Computed values

When orthorhombic Mo-W-Ni compound Mo2W3Ni (Amm2) (at p = 8 GPa) is calculated with PBEsol (remark: doubtful: the cells may differ in a second way, such as a distortion that only some of them made, so their differences needn't come from the stated change), the mean distance from the Mo site to its 12 nearest neighbours is 2.796 Å.

We ran r2SCAN on TiMoNiAl5 (P2) and found that its mean distance from the Mo site to its 12 nearest neighbours is 2.746 Å.

We ran PBEsol on TiMoPd4 (C2/m) and found that its mean distance from the Mo site to its 12 nearest neighbours is 2.738 Å.